DFT results

With DFT-HSE06, we obtain for Ta₃ErO₉ in P2₁/m (remark: 4f levels left out) a theoretical minimum direct energy gap of 5.11 eV and a theoretical band gap in the presence of spin-orbit coupling of 4.89 eV.

With RPBE, we obtain for the (101) surface plane of L10 PtFe in P4/mmm a ΔE_S (RPBE) of -1.44 eV.

With QSGW, we obtain for AgCdGaTe3 in Cm a minimum direct band gap (QSGW) of 1.14 eV.

Calculations on alpha-Bi₂O₅Se with derived from HSE06, and from the study of self-trapping (r2SCAN+rVV10, with the carrier's self-interaction removed), with any spin-orbit correction yield a theoretical electron polaron level relative to the valence band maximum, with any spin-orbit correction to E_g of 1.10 eV.

Calculations on Ac3AlS6 in Cmc21 with r2SCAN+rVV10 yield a shear modulus of 22 GPa and a tensile modulus of 59 GPa.

With DFT-r2SCAN, we obtain for the (041) surface plane of Sn₆CuNd₂ in Cmmm a specific surface energy of 0.83 J/m^2.

With DFT-r2SCAN, we obtain for the (131) surface of HfZr5N6 in C2/m (remark: on (131), with the saddle 0.53 eV below the gas) a dissociative adsorption barrier of gas-phase H₂O (r2SCAN) of 0.00 eV.

With the study of adsorption in HSE06+D4 (starting from r2SCAN's structures), we obtain for the (10-1) surface of Sc2GeO5 in C2/c (slab: large) a ΔE_ads(OH) at the HSE06-D4 level of 1.87 eV.

With DFT-r2SCAN, we obtain for Y₃Si₃O₁₀F in P2₁/c a density ρ of 4.18 g/cc, a decomposition energy ΔE_d (compound minus competing phases) of -6 meV atom⁻¹ and an atomization energy per atom of 6.83 eV/atom.

With r2SCAN+rVV10, we obtain for alpha-Se₄N₄ a heat of formation of 0.81 eV/atom. As measured, NSe (phase not stated) has a formation enthalpy of 42.3 kcal/mol (298 K).

With DFT-r2SCAN, we obtain for Pd₂GdEuP₂ in P6₃/mmc a density ρ of 8.10 g/cc, a decomposition energy ΔE_d (compound minus competing phases) of 9 meV atom⁻¹, an atomization energy per atom of 4.82 eV/atom and a density of states at the Fermi level of 0.64 per eV per atom.

With DFT-r2SCAN, we obtain for interstitial F in MnGeN2 in Pna21 (remark: with the framework broken) a F–host binding energy for a single guest atom of 0.68 eV.